First-principles data

## Sc6PtCu5 [Cmmm]
rMS-RPBEl results
remark: doubtful: it includes the strain energy of another functional's geometry
heat of formation: -0.5 eV/atom